DFT results

With DFT (LDA), we obtain for ZrSn2GeSi2N8 (Pm) an electron effective mass of 0.32 electron masses. With DFT (LDA), we obtain for PdNi3SiGe3 (Pm) (+3.6% uniaxial strain along [100]) a volume of 13.3 Å³ per atom. Calculations on CaFCl (P63/mmc) (+0.75% uniaxial strain along [1-100]) with DFT-PBE yield a lattice constant a of 3.942 Å, a lattice constant c of 8.402 Å, a density of 2.795 g/cm³, a mean distance to the nearest neighbour of 2.536 Å, a shortest distance from F to its first shell of neighbours of 2.267 Å and a longest distance from F to its first shell of neighbours of 2.272 Å. With MACE-MPA-0 (machine-learned potential), we obtain for Ag2TaNbO6 (R-3) (remark: without LO-TO splitting) a highest zone-center phonon of 868 cm⁻¹.